Computed values

partially Br-substituted Ge(110):H (one H per top Ge atom, 0.7 H nm⁻² exchanged for Br), surface unit cell of 1.36 nm²
functional: rev-vdW-DF2//r2SCAN+rVV10
remark: r2SCAN+rVV10 missed its lab check on level shifts
shift of the vacuum level from the unmodified surface (against the potential deep in the slab): 0.23 eV

GaN(10-10), with one OH on each top Ga and one H on each top N, after replacing 1.0 OH per nm² by Cl, 0.99 nm² cell
functional: r2SCAN+rVV10
shift of the vacuum level from the unmodified surface (against the potential deep in the slab): 0.26 eV

3.7 HBr nm⁻² on initially bare 4H-SiC(11$\bar{2}$0), surface unit cell of 1.07 nm²
functional: r2SCAN+rVV10
remark: this method missed its lab check on level shifts
shift of the vacuum level from the unmodified surface (against the potential deep in the slab): 0.29 eV

initially clean amorphous Al$_{2}$O$_{3}$ with 2.7 O atoms per nm² replaced by S, surface unit cell of 1.11 nm²
functional: rev-vdW-DF2//r2SCAN+rVV10
remark: a rebuilt layer, which a real surface needn't reach; one patch of a glass that a learned potential made
shift of the vacuum level from the unmodified surface (against the potential deep in the slab): 0.51 eV

a rearranged form of bare monoclinic ZrO2(001), after replacing 2.8 O per nm² by 2 Br each, 1.07 nm² cell
functional: RPBE//r2SCAN+rVV10
remark: a rebuilt layer, which a real surface needn't reach
shift of the vacuum level from the unmodified surface (against the potential deep in the slab): 0.32 eV

tetragonal SrTiO$_{3}$(001) (SrO termination), clean at the outset, carrying 0.8 adsorbed HBr per nm², surface unit cell of 1.21 nm²
functional: r2SCAN+rVV10
shift of the vacuum level from the unmodified surface (against the potential deep in the slab): 1.26 eV

hydroxylated cubic bixbyite Y$_{2}$O$_{3}$(111) (initial bridging OH density 3.1 nm⁻²) at an adsorbed HCl coverage of 0.5 nm⁻², surface unit cell of 1.94 nm²
functional: r2SCAN+rVV10
shift of the vacuum level from the unmodified surface (against the potential deep in the slab): 0.30 eV

initially bare monoclinic WO3(001), after replacing 2.8 O per nm² by S, 1.08 nm² cell
functional: r2SCAN+rVV10
shift of the vacuum level from the unmodified surface (against the potential deep in the slab): -0.62 eV

AlN(0001), with three F for every four top Al atoms, after replacing 3.0 N per nm² by 3 F each, 1.00 nm² cell
functional: rev-vdW-DF2//r2SCAN+rVV10
remark: a rebuilt layer, which a real surface needn't reach; the polar slab has an unscreened field
shift of the vacuum level from the unmodified surface (against the potential deep in the slab): 0.41 eV

initially bare β-Si3N4(10-10), after adsorbing 4.5 HBr per nm², 1.32 nm² cell
functional: r2SCAN+rVV10
remark: a rebuilt layer, which a real surface needn't reach
shift of the vacuum level from the unmodified surface (against the potential deep in the slab): -0.48 eV

TiO$_{2}$(001) (anatase, initially bare) after HBr adsorption to a surface coverage of 10.9 per square nanometer, surface unit cell of 1.28 nm²
functional: rev-vdW-DF2//r2SCAN+rVV10
remark: a lower structure may exist; a rebuilt layer, which a real surface needn't reach; the starting surface has a lower form
shift of the vacuum level from the unmodified surface (against the potential deep in the slab): 0.76 eV

(2×1) Si(100) with H on every dimer atom, one each, plus 2.5 adsorbed HF per nm², surface unit cell of 1.18 nm²
functional: HSE06//r2SCAN+rVV10
remark: a rebuilt layer, which a real surface needn't reach; r2SCAN+rVV10 missed its lab check on level shifts
shift of the vacuum level from the unmodified surface (against the potential deep in the slab): 0.41 eV

diamond(100)-(2×1), with one H on each dimer atom, after replacing 4.0 H per nm² by Br, surface unit cell of 1.01 nm²
functional: rev-vdW-DF2//r2SCAN+rVV10
remark: r2SCAN+rVV10 missed its lab check on level shifts
shift of the vacuum level from the unmodified surface (against the potential deep in the slab): 1.39 eV